Calculated properties

PBE+D3(BJ) predicts that a neutral Ge-on-S antisite in GeS2 (P42/nmc) (24-atom cell) has a mean radial shift ⟨Δr⟩ of the defect's first neighbours (negative if inward) of -0.056 Å and a greatest distance moved by any host atom of 0.427 Å.

r2SCAN meta-GGA predicts that the (010) surface of SiO2 (Pna21) (7.0 Å film) (remark: doubtful: it includes the strain energy of another functional's geometry) has a γ_surf of 2.13 J/m². Measurements on SiO2 (phase not stated) find a mean surface energy of 0.287 J/m² (surface free energy in vacuo).

DFT (PBE) predicts that a (1 0 0)-oriented C54 titanium disilicide surface (d_slab = 6.0 Å) has a mean nearest-neighbour distance of 2.492 Å, a film thickness (nucleus to nucleus) of 4.765 Å and a separation of the closest pair of atoms of 2.457 Å.

revPBE gives a (0 1 0)-oriented Al1 O6 Y3 surface (No. 8) (d_slab = 3.5 Å) an E_vac − E_CBM of 1.63 eV.